DFT results

With SCAN, we obtain for bismuth incorporated on the platinum sublattice in platinum monosulfide (PtS) (P42/mmc) (1-in-16 replacement) (remark: doubtful: it includes the strain energy of another functional's geometry) a substitution energy of 2.16 eV.
Calculations on RbCs2I3 (Immm) with SevenNet-0 (machine-learned potential) yield a lowest optical phonon at the zone centre (negative if imaginary) of 11.80 cm⁻¹.
With r²SCAN, we obtain for vanadium incorporated on the zinc sublattice in rock-salt zinc(II) oxide (Fm-3m) (3.7% V substitution) a lattice constant a of 4.271 Å, a mean distance from the doped site to its 6 nearest neighbours of 2.146 Å and a change in volume per atom of 0.257 %.
With r²SCAN, we obtain for a NiMnN2(110) slab (I-42d) (9.0 Å thick film) a work function of 5.02 eV.